DFT results

| compound | symmetry | theory | remark | E_f [eV atom⁻¹] |
|---|---|---|---|---|
| rhombohedral In3GaAlAs5 (indium gallium aluminum arsenide) | No. 160 | DFT-PBEsol | - | -0.24 |
| Cd2MgZn3S2Se4 | P1 | WC | - | -0.76 |
| orthorhombic NPSe | No. 24 | DFT-PBEsol | - | -0.08 |
| Ca4CdTe5 | I4/mmm | PET-OMAD-S (machine-learned potential) | - | -1.36 |
| LaZrCo2Ge2 | P-3m1 | r2SCAN-L | doubtful: it includes the strain energy of another functional's geometry | -0.63 |
| monoclinic BaCaSnF8 (barium calcium tin fluoride) | No. 8 | DFT-r2SCAN | - | -3.54 |
| Cs2GaScO4 | P2/m | DFT-HSE06 | - | -1.99 |
| LaSc2Ga2 | I4/mmm | LAK | doubtful: it includes the strain energy of another functional's geometry | -0.55 |
| tetragonal LaZn2P2 (lanthanum zinc phosphide) | No. 139 | MS-B86bl | - | -0.64 |
| tetragonal Ni-Rh-Zn compound NiRh2Zn3 | No. 123 | DFT-PBEsol | - | -0.35 |
| rhombohedral B3Ga4Sb7 | No. 160 | DFT-HSE06 | doubtful: it includes the strain energy of another functional's geometry | 0.18 |
| rhombohedral CdCl6NaRbSn | No. 146 | vdW-DF3-opt2 | - | -1.54 |
| monoclinic NaLiK2S2 (sodium lithium potassium sulfide) | No. 5 | DFT-HSE06 | doubtful: it includes the strain energy of another functional's geometry | -1.05 |
| tetragonal Br2Cl4HfNa2 | No. 87 | r2SCAN+D3(BJ)-ATM | - | -2.04 |
| rhombohedral Pd-Pt-Bi compound PdPt2Bi2 | No. 166 | PET-OMat-S (machine-learned potential) | - | -0.21 |
| tetragonal BCuO2 | No. 122 | MACE-MPA-0 (machine-learned potential) | - | -1.48 |
| YNiAg | Cmcm | PET-OMat-S (machine-learned potential) | - | -0.33 |
| Sn3As2S6 | P-3 | DFT-PBEsol | - | -0.28 |
| tetragonal Ru-Rh-Al compound Ru4RhAl5 | No. 123 | DFT-PBEsol | - | -0.74 |
| tetragonal As4Mg2PbSi | No. 82 | r2SCAN+SOC | - | -0.34 |
| trigonal Sr-Mg-Bi compound SrMg5Bi4 | No. 164 | PET-OMAD-S (machine-learned potential) | - | -0.43 |
| monoclinic In3S2Sc2Te4Y | No. 5 | r2SCAN+SOC | - | -1.21 |
| rhombohedral CNTaTi | No. 166 | N12 | doubtful: it includes the strain energy of another functional's geometry | -1.04 |
| AgCu2PS4 | Pmn21 | DFT-HSE06 | - | -0.37 |